DFT-PBEsol run on CsBrF6 (cesium hexafluorobromate) (No. 166), (11-20) surface plane, 8.6 Å thin film finished: electron affinity (EA) = 4.58 eV
HISS run on GaI4Y (No. 12), isolated sheet, 2-layer stack finished: electron affinity (EA) = 3.64 eV
DFT-r2SCAN run on MgPb2S2Se (P3m1), (11-20) surface, 4.1 Å film finished: electron affinity (EA) = 2.67 eV
HSE06+D3(BJ) run on Zr3Ti2S10 (C2/m), sheet, 2 layers finished: electron affinity (EA) = 5.42 eV
DFT-HSE06 run on (11-20)-oriented PRbZn surface (No. 187), 8.1 Å thin film finished: electron affinity (EA) = 1.79 eV
r2SCAN+rVV10 run on (010)-oriented AsGaInN surface (No. 8), 5.5 Å thin film finished: electron affinity (EA) = 4.34 eV
TASK run on AtPoRh (No. 12), isolated sheet, layer count 1 finished: electron affinity (EA) = 3.47 eV
DFT-PBEsol run on InGa2Al2P5 (Cm), (010) surface, 7.8 Å film finished: electron affinity (EA) = 4.26 eV
DFT-PBEsol run on (010)-oriented BaCu2Te2 surface (No. 62), 4.4 Å thin film finished: electron affinity (EA) = 2.71 eV
PBEsol+D3(BJ) run on AlAsSiS, In substituting for Al in a sheet, 1 in 12 (remark: doubtful) finished: electron affinity (EA) = 3.95 eV
DFT-PBEsol run on Bi2S3 (R-3c), (0001) surface, 12.4 Å film finished: electron affinity (EA) = 3.58 eV
DFT-r2SCAN run on (010)-oriented BaCrO4Sr surface (No. 11), 5.8 Å thin film finished: electron affinity (EA) = 2.08 eV